Simulation summary

We ran PET-MAD-S 1.6 (machine-learned potential) on anti-B-sesquioxide-type Mg3N2 in #12 and found that its volume is 11.5 Å³ per atom.